orthorhombic C2 In1 V5 (Immm) / r²SCAN / compression modulus: 213 GPa